Computed values

## La4NiBi2 (space group I4/mmm)
r2SCAN+rVV10 results
Fermi-level DOS including spin-orbit effects: 0.83 per eV per atom

## HgPtBr<sub>5</sub> (space group C2/c)
r2SCAN+rVV10 results
Fermi-level DOS including spin-orbit effects: 0.06 per eV per atom